Within r2SCAN+rVV10, Zn2GaTe4 (space group I-42m, tetragonal) is found to have a mean interband ε″ (800–2500 nm) of 6.0.

Within DFT-r2SCAN, CaCuAuSi2 (space group I-4m2, tetragonal) is found to have a mean interband ε″ (800–2500 nm) of 18.

Ca5Pt2Sn5 (space group C2/m, monoclinic) was studied in DFT-r2SCAN, where its mean interband ε″ (800–2500 nm) equals 27.

SrYCu2 (space group P4/mmm, tetragonal) was studied in DFT-r2SCAN, where its mean interband ε″ (800–2500 nm) equals 23.

Within DFT-r2SCAN, AuBe5-type GdCu5 is found to have a mean interband ε″ (800–2500 nm) of 39.

LaCo2GeB (space group I4mm) was studied in DFT-r2SCAN, where its mean interband ε″ (800–2500 nm) equals 30.

Within DFT-r2SCAN, Zr3NiIr2Zn2Ga (space group Amm2, orthorhombic) is found to have a mean interband ε″ (800–2500 nm) of 43.

ScMg3Pt12 (space group P4/mmm) was studied in DFT-r2SCAN, where its mean interband ε″ (800–2500 nm) equals 33.